Crystal, Symmetry, System, Theory, Result, experimental value
Pb₃CuHf₅(112̄0), "P6₃/mcm, hexagonal", -, DFT (r2SCAN), surface energy 1.42 J m⁻², -
VS₂I₂, "P1̄, triclinic", -, hybrid DFT (HSE06), theoretical electronic band gap 1.97 eV, -
Ta₂Se(001), "P4/nmm, tetragonal", -, r²SCAN+rVV10, surface energy 0.28 J m⁻², -
SrWN3, P1, -, hybrid DFT (HSE06), theoretical Eg^dir 2.22 eV; theoretical SOC-corrected band gap 1.93 eV, -
Nb6Si5, Ibam, (121) surface, DFT (r2SCAN), work function φ 4.01 eV, -
Al₃GaAs₄, "I4̄2m, tetragonal", -, hybrid DFT (HSE06), theoretical electronic band gap 2.08 eV, "Ga0.25Al0.75As (alloy, F-43m): band gap 2.0 eV (300 K, indirect, Schottky barrier photoresponse)"
La2Ni2Zn, Immm, "(001) surface, no spin", DFT (r2SCAN), work function φ 2.30 eV, -
In₃Cu, "P2₁/m, monoclinic", -, DFT (r2SCAN), net spin moment 0.00 μB per atom, -
MnZrGe, "P6̄2m, hexagonal", -, DFT (r2SCAN), bulk modulus 119 GPa, -
Al₄CdP₄Se, "R3m, rhombohedral", -, r²SCAN+rVV10, G 41 GPa; E-modulus 105 GPa, -
Au₂YSi₂, "I4/mmm, tetragonal", -, DFT-LDA, theoretical electronic band gap 0.00 eV, -
AlMn₈Zr₃, "P3m1, trigonal", -, DFT (r2SCAN), net spin moment 0.00 μB per atom, -
YBa₆O₇, "R3̄, rhombohedral", -, r²SCAN+rVV10, net spin moment 0.00 μB per atom, -
hexagonal delafossite CuYO₂, -, -, "the study of doping limits (r²SCAN, against HSE06's band edges)", "Fermi-level limit for hole doping, measured upward from the top of the valence band -0.03 eV", -
V₄SrO₁₀, "P1̄, triclinic", -, DFT (r2SCAN), ρ 3.91 g/cm3; signed distance to the hull of all other phases (positive above) -5 meV/atom; crystal binding energy relative to isolated atoms 6.02 eV per atom, -
CdGe₂O₅, "P1̄, triclinic", -, hybrid DFT (HSE06), net spin moment 0.00 μB per atom, -